Computed values

InAlO2 (R-3m), interstitial F / r2SCAN / M_tot(host cell + one F atom) − M_tot(host cell): 0.00 μ_B
Al₃O₃N (R3̄m, rhombohedral), F interstitial / r2SCAN / M_tot(host cell + one F atom) − M_tot(host cell): 1 μ_B